First-principles data

* OCH$_{3}$-terminated α-cristobalite SiO$_{2}$(101) (4.9 OCH$_{3}$/nm²), Cl atom (bonded to Hf; one of 4 alike) of intact adsorbed HfCl4, coverage 0.61 × 10¹⁴ cm⁻²: PBEsol ΔSCF on r2SCAN+rVV10 geometries (remark: its lab check passed, but had no case like this) BE(Cl 2p3/2) relative to E$_{vac}$ of the surface prior to adsorption (single-line experimental calibration) 203.05 eV
* bare W(110), Cl atom (bonded to 3 W of the surface; one of 2 alike) of the adsorbed product of the step WCl4* → WCl3* + Cl* (earlier: WCl5 dissociates at its bond to Cl), coverage 0.88 per nm²: RPBE ΔSCF on r2SCAN+rVV10 geometries (remark: its lab check passed, but had no case like this; the product may have lower forms) binding energy of the Cl 2p3/2 photoemission line (zero at the Fermi level, calibrated using one measured line) 199.62 eV
* clean Mo(110) surface, Cl atom (bonded to 3 Mo of the surface; one of 3 alike) of reacted SiMeCl3 (split into CH3Si (on Mo) and 3 × Cl (on Mo)), coverage 0.89 × 10¹⁴ cm⁻²: r2SCAN ΔSCF on r2SCAN+rVV10 geometries (remark: its lab check passed, but had no case like this; other products may be lower) binding energy of the Cl 2p3/2 photoemission line (zero at the Fermi level, calibrated using one measured line) 199.48 eV
* clean Cu(100) surface, Cl atom (in Cl5Si2; bonded to Si, and to Cu of the surface; Cl-Si 2.09 Å, Cl-surface Cu 2.60 Å) of reacted Si2Cl6 (split into Cl5Si2 (on Cu) and Cl (on Cu)), coverage 0.99 × 10¹⁴ cm⁻²: PBEsol ΔSCF on r2SCAN+rVV10 geometries (remark: its lab check passed, but had no case like this; other products may be lower) binding energy of the Cl 2p3/2 photoemission line (zero at the Fermi level, calibrated using one measured line) 199.81 eV
* chlorine-passivated Si$_{0.5}$Ge$_{0.5}$(100)-2×1 surface (one Cl on each dimer atom), surface Cl atom (bonded to Si of the adsorbate; 2.4 Å above the adsorbate-free surface's top heavy atom) beside reacted trisilylamine (split into ClH8NSi3 (with Cl from the slab, with no bond to the surface) and H (on Ge)), coverage 0.82 × 10¹⁴ cm⁻²: r2SCAN ΔSCF on r2SCAN+rVV10 geometries (remark: its lab check passed, but had no case like this; one random arrangement of the alloy; other products may be lower) BE(Cl 2p3/2) relative to E$_{vac}$ of the surface prior to adsorption (single-line experimental calibration) 204.99 eV
* amorphous HfO2 with 6.7 OH per nm², Cl atom (bonded to Si; one of 3 alike) of intact adsorbed Si2Cl6, coverage 0.84 per nm²: PBEsol ΔSCF on r2SCAN+rVV10 geometries (remark: its lab check passed, but had no case like this; one small patch, and a learned potential made the glass; at best metastable, as a reacted form is lower) BE(Cl 2p3/2) relative to E$_{vac}$ of the surface prior to adsorption (single-line experimental calibration) 203.83 eV
* clean Pt(111) surface, Cl atom (in Cl3W; bonded to W; one of 3 alike) of the adsorbed product of the step WCl4* → WCl3* + Cl* (earlier: WCl5 dissociates at its bond to Cl), coverage 0.94 × 10¹⁴ cm⁻²: PBEsol ΔSCF on r2SCAN+rVV10 geometries (remark: its lab check passed, but had no case like this; the program warned about the relaxation's electronic state; the product may have lower forms) binding energy of the Cl 2p3/2 photoemission line (zero at the Fermi level, calibrated using one measured line) 198.32 eV
* amorphous Si3N4 with 4.3 F and 4.3 NH per nm², Cl atom (bonded to B; one of 3 alike) of intact adsorbed BCl3, coverage 0.86 per nm²: HSE06 ΔSCF on r2SCAN+rVV10 geometries (remark: its lab check passed, but had no case like this; one small patch, and a learned potential made the glass; the surface is metastable, as it has a lower form) BE(Cl 2p3/2) relative to E$_{vac}$ of the surface prior to adsorption (single-line experimental calibration) 203.61 eV
* bare 4H-SiC(11-20), Cl atom (bonded to Si of the surface) of reacted SiCl4 (split into Cl3Si (on C and Si) and Cl (on Si)), coverage 0.93 per nm²: r2SCAN ΔSCF on r2SCAN+rVV10 geometries (remark: its lab check passed, but had no case like this; other products may be lower) BE(Cl 2p3/2) relative to E$_{vac}$ of the surface prior to adsorption (single-line experimental calibration) 204.22 eV
* clean Co(0001) surface, Cl atom (bonded to 3 Co of the surface; one of 2 alike) of reacted AlMeCl2 (split into CH3Al (on Co) and 2 × Cl (on Co)), coverage 1.19 × 10¹⁴ cm⁻²: RPBE ΔSCF on r2SCAN+rVV10 geometries (remark: its lab check passed, but had no case like this; other products may be lower) binding energy of the Cl 2p3/2 photoemission line (zero at the Fermi level, calibrated using one measured line) 198.76 eV
* bare In0.5Ga0.5As(110), Cl atom (bonded to Mo, and to In of the surface) of intact adsorbed MoO2Cl2, coverage 0.69 per nm²: HSE06 ΔSCF on r2SCAN+rVV10 geometries (remark: its lab check passed, but had no case like this; the alloy is an ordered stand-in) BE(Cl 2p3/2) relative to E$_{vac}$ of the surface prior to adsorption (single-line experimental calibration) 203.70 eV
* pristine (010) facet of Pnma NiSi (smallest lattice constant b), Cl atom (bonded to Ga, and to Ni of the surface) of intact adsorbed GaCl3, coverage 0.89 × 10¹⁴ cm⁻²: RPBE ΔSCF on r2SCAN+rVV10 geometries (remark: its lab check passed, but had no case like this; the thin slab distorts; the surface is metastable, as it has a lower form; partly dissociated, with a bond stretched by over 18%; at best metastable, as a reacted form is lower) binding energy of the Cl 2p3/2 photoemission line (zero at the Fermi level, calibrated using one measured line) 198.58 eV
* clean m-ZrO$_{2}$(-111), Cl atom (bonded to Mo, and to Zr of the surface; Cl-Mo 2.70 Å, Cl-surface Zr 2.56 Å) of intact adsorbed MoOCl4, coverage 0.75 × 10¹⁴ cm⁻²: HSE06 ΔSCF on r2SCAN+rVV10 geometries (remark: its lab check passed, but had no case like this; partly dissociated, with a bond stretched by over 18%) BE(Cl 2p3/2) relative to E$_{vac}$ of the surface prior to adsorption (single-line experimental calibration) 203.30 eV
* bare AlN(10-10), Cl atom (bonded to Ta, and to Al of the surface; one of 4 alike) of intact adsorbed TaCl5, coverage 1.08 per nm²: r2SCAN ΔSCF on r2SCAN+rVV10 geometries (remark: its lab check passed, but had no case like this; partly dissociated, with a bond stretched by over 18%; at best metastable, as a reacted form is lower) BE(Cl 2p3/2) relative to E$_{vac}$ of the surface prior to adsorption (single-line experimental calibration) 204.19 eV
* hydroxylated (001) face of anatase-phase TiO$_{2}$ bearing 4.7 terminal OH groups per square nanometer, Cl atom (bonded to Zr, and to Ti of the surface; one of 3 alike) of intact adsorbed ZrCl4, coverage 0.78 × 10¹⁴ cm⁻²: HSE06 ΔSCF on r2SCAN+rVV10 geometries (remark: its lab check passed, but had no case like this; the real surface's full reconstruction is left out) BE(Cl 2p3/2) relative to E$_{vac}$ of the surface prior to adsorption (single-line experimental calibration) 204.15 eV
* hydroxylated wurtzite ZnO(0001) with a bridging OH density of 5.6 × 10¹⁴ cm⁻², Cl atom (bonded to Al, and to Zn of the surface; Cl-Al 2.46 Å, Cl-surface Zn 2.63 Å) of intact adsorbed AlCl3, coverage 0.92 × 10¹⁴ cm⁻²: PBEsol ΔSCF on r2SCAN+rVV10 geometries (remark: its lab check passed, but had no case like this; the slab has an unscreened polarization field; partly dissociated, with a bond stretched by over 18%; the slab's own field lowers the top's lines by roughly 0.2 eV against the substrate's; at best metastable, as a reacted form is lower; a bond of the surface opens) BE(Cl 2p3/2) relative to E$_{vac}$ of the surface prior to adsorption (single-line experimental calibration) 201.43 eV